Computed values

As1 Cd2 Cl1 [P3m1], -1% biaxial strain in the (0001) plane / PBE / volume: 30.7 Å³/atom
TiSi [Cmmm], +1.5% biaxial strain in the (001) plane / PBE / lowest optical phonon at the zone centre (negative if imaginary): 126.6 cm⁻¹
Ba1 O6 Sr1 Ti2 [Imm2], +1.5% biaxial strain in the (001) plane, other dimensions held / PBEsol / energy relative to the unstrained cell: 6.451 meV/atom / mean in-plane stress, positive in tension: 5.457 GPa
Cd1 Hg1 Se2 [P4/mmm], started as P4/mmm / r2SCAN / lattice constant a: 4.049 Å / lattice constant c: 5.716 Å / density: 8.345 g/cm³ / mean distance to the nearest neighbour: 2.858 Å / shortest distance from Hg to another atom: 2.858 Å
tetragonal BiOCl [P4/nmm], -1% uniaxial strain along [001] / PBE+D3(BJ) / lowest optical phonon at the zone centre (negative if imaginary): 70.22 cm⁻¹ / mean electronic relative permittivity: 6.210 / long-wavelength refractive index (mean over directions): 2.492 / birefringence (extraordinary less ordinary index): -0.259 [lab value: unstrained BiOCl (P4/nmm): refractive index = 2.15 (at 589 nm, 298 K); unstrained BiOCl (bismoclite, P4/nmm): size of the birefringence = 0.03 (at 589 nm)]
Co7 Ir1 Si4 [Pmm2] / WC / magnetic moment: 0.07 μB/atom
HfTaNb2C4 [P-6m2], -0.75% uniaxial strain along [0001] / PBE / density of states within about 0.2 eV of the Fermi level: 0.312 states/eV per atom / energy relative to the unstrained cell: 1.355 meV/atom / uniaxial stress, positive in tension: -4.258 GPa
α-Sn [Fd-3m], +1% biaxial strain in the (001) plane / PBE+D3(BJ) / density of states within about 0.2 eV of the Fermi level: 0.070 states/eV per atom / energy relative to the unstrained cell: 1.235 meV/atom / mean in-plane stress, positive in tension: 0.534 GPa
Cd1 Hg4 Sn1 Sr2 [R-3m] / PBEsol / formation energy: -0.45 eV/atom
C2 Ge1 Si3 [Imm2], -0.8% uniaxial strain along [100] / PET-MAD-S 1.6 (machine-learned potential) / volume: 13.0 Å³/atom
Mo1 S2 Se2 W1 [Pm], -4.5% biaxial strain in the (001) plane / PBE+D3(BJ) / hole mass (harmonic mean over directions): 1.127 m_e / energy relative to the unstrained cell: 66.50 meV/atom / mean in-plane stress, positive in tension: -13.67 GPa
CsAuCuCl3 [Ama2] / HSE06 / computed smallest direct gap: 2.402 eV
Ba1 O2 Sn1 Te1 [P4/mmm] / PBE (remark: doubtful) / density of states within about 0.2 eV of the Fermi level: 0.258 states/eV per atom
Bi2 S2 Sn1 Te2 [I-4m2] / LDA (remark: doubtful: it includes the strain energy of another functional's geometry) / formation energy: -0.18 eV/atom
sinoite (Si₂N₂O), -3% biaxial strain in the (010) plane / r2SCAN / lowest optical phonon at the zone centre (negative if imaginary): 205.6 cm⁻¹
wurtzite InAs [P6₃mc] / GFN1-xTB (tight binding) / bulk modulus: 53 GPa [lab value: InAs (cubic, F-43m): bulk modulus = 58 GPa]
I2 Sr1 Ti1 [P-3m1], on the lattice of SrZrI2 / PBEsol / mean distance to the nearest neighbour: 3.022 Å / mean distance from the Ti site to its 6 nearest neighbours: 2.844 Å
In4PAsSb2 [R3m], -1% biaxial strain in the (0001) plane / PBEsol / lattice constant a: 4.376 Å / lattice constant c: 43.73 Å / density: 5.556 g/cm³ / mean distance to the nearest neighbour: 2.644 Å / shortest distance from In to its first shell of neighbours: 2.545 Å / longest distance from In to its first shell of neighbours: 2.821 Å
In6TeSe2S3 [Cm], -3.6% uniaxial strain along [100], other dimensions held / PET-MAD-S 1.6+D3(BJ) (machine-learned potential) / energy relative to the unstrained cell: 8.659 meV/atom / uniaxial stress, positive in tension: -2.745 GPa
Al1 Co1 Ni1 Ti1 [Pmmm] / PBEsol / formation energy: -0.54 eV/atom
Cr1 Ta1 Te4 [P2/m], spins ferromagnetic / LDA / computed band gap: 0.00 eV
Hf1 Pt1 Se3 Te1 [P3m1], -2% biaxial strain in the (0001) plane / optB88-vdW / energy relative to the unstrained cell: 8.971 meV/atom / mean in-plane stress, positive in tension: -2.750 GPa
Mo3 Se1 Te7 W1 [P3m1], +0.75% biaxial strain in the (0001) plane / rev-vdW-DF2 / electron effective mass: 0.46 m_e
fluorite-type CoSi₂ [Fm-3m], -2% uniaxial strain along [111] / PET-MAD-S 1.6 (machine-learned potential) (remark: without LO-TO splitting) / highest zone-center phonon: 323 cm-1
zinc-blende HgSe [F-43m], -2.4% biaxial strain in the (111) plane / Stillinger-Weber (force field) / energy relative to the unstrained cell: 8.995 meV/atom / mean in-plane stress, positive in tension: -2.174 GPa
3C-SiC [F-43m], +1.5% biaxial strain in the (110) plane / Vashishta (force field) / energy relative to the unstrained cell: 6.338 meV/atom / mean in-plane stress, positive in tension: 6.412 GPa
TaHfC2 [P63mc] / PET-MAD-S 1.6 (machine-learned potential) (remark: doubtful: it relaxed to a cell whose proportions differ from the given one's by over 8%) / volume: 14.8 Å³/atom
Na2 Te1 [Fm-3m] / LDA / shear modulus (Hill average): 12.17 GPa / Young's modulus (Hill average): 31.05 GPa / elastic constant C11: 37.71 GPa / elastic constant C12: 15.72 GPa / elastic constant C44: 13.03 GPa
Al1 Ga2 N4 Y1 [I-4], +1.6% uniaxial strain along [001], other dimensions held / mBJ / computed band gap: 3.17 eV
Na1 Nd1 O6 Zr2 [Fm-3m], at 20 GPa / PBE / magnetic moment: 0.30 μB/atom
BiSbSeTe2, sheet / PBE (remark: without LO-TO splitting) / highest zone-center phonon: 173 cm-1
Cd4S2SeTe [Cm], -1% biaxial strain in the (001) plane / r2SCAN / lattice constant a: 15.80 Å / lattice constant b: 4.292 Å / lattice constant c: 7.513 Å / density: 5.276 g/cm³ / mean distance to the nearest neighbour: 2.599 Å / shortest distance from Se to its first shell of neighbours: 2.643 Å